{"formula": "rock salt MgTe", "xc": "TM", "theoretical band gap [eV]": 0.64, "experimental value": "MgTe (phase not stated): band gap = 3.49 eV"}
{"formula": "In₂Sc₂GaN₅", "sg": "C2/m, no. 12", "xc": "r²SCAN", "remark": "without LO-TO splitting", "maximum zone-center phonon frequency (no LO-TO splitting) [cm^-1]": 620}
{"formula": "ZrCl₄", "sg": "I4̄2m, no. 121", "case": "at 2 GPa", "xc": "HISS", "theoretical band gap [eV]": 6.13}
{"formula": "PtSnTe3S", "sg": "P3m1", "case": "+1% uniaxial strain along [11-20]", "xc": "r2SCAN+rVV10", "DOS within ~0.2 eV of EF [states/eV per atom]": 0.347, "strain energy [meV per atom]": 0.370, "σ (uniaxial, tension positive) [GPa]": 0.546}